formula  space group  functional  result
monoclinic Zn12W11O44(SO4)  #5  r2SCANh  calculated band gap including spin-orbit coupling 4.16 eV; density ρ 7.62 g/cm^3; E_hull (compound itself excluded from the hull) 28 meV/atom
Cu24SbP7Se16S16  Cm  r2SCANh  calculated band gap including spin-orbit coupling 1.23 eV; density ρ 4.97 g/cm^3; E_hull (compound itself excluded from the hull) 28 meV/atom
monoclinic Ti16Sn7O46(CO2)  #12  r2SCANh  calculated band gap including spin-orbit coupling 3.59 eV; density ρ 5.06 g/cm^3; E_hull (compound itself excluded from the hull) 102 meV/atom
triclinic Sr8Ta15AsO48  #1  r2SCANh  calculated band gap including spin-orbit coupling 4.59 eV; density ρ 7.58 g/cm^3; E_hull (compound itself excluded from the hull) 13 meV/atom
monoclinic Lu12BiSb3O28  #12  r2SCANh  calculated band gap including spin-orbit coupling 3.38 eV; density ρ 9.28 g/cm^3; E_hull (compound itself excluded from the hull) 3 meV/atom
tetragonal LuAg16Ga7B8Se32  #82  HSE  calculated band gap including spin-orbit coupling 1.88 eV; density ρ 5.80 g/cm^3; E_hull (compound itself excluded from the hull) 39 meV/atom
cubic LiMg6GaO8 (lithium magnesium gallium oxide)  #225  HSE  calculated band gap including spin-orbit coupling 6.26 eV
monoclinic Bi8SnSi7O28  #8  r2SCANh  calculated band gap including spin-orbit coupling 2.80 eV; density ρ 6.53 g/cm^3; E_hull (compound itself excluded from the hull) 93 meV/atom
triclinic Al7SbTe16O44  #1  r2SCANh  calculated band gap including spin-orbit coupling 1.43 eV; density ρ 5.17 g/cm^3; E_hull (compound itself excluded from the hull) 42 meV/atom
triclinic Ag16In8Al8TeSe31  #1  HSEsol  calculated band gap including spin-orbit coupling 1.43 eV; density ρ 5.49 g/cm^3; E_hull (compound itself excluded from the hull) 4 meV/atom
triclinic Y17BiIr6O36 (yttrium bismuth iridium oxide)  #1  r2SCANh  calculated band gap including spin-orbit coupling 2.72 eV; density ρ 6.99 g/cm^3; E_hull (compound itself excluded from the hull) 66 meV/atom
monoclinic Bi12Sc11AlO48 (bismuth scandium aluminum oxide)  #5  r2SCANh  calculated band gap including spin-orbit coupling 2.45 eV; density ρ 7.11 g/cm^3; E_hull (compound itself excluded from the hull) 39 meV/atom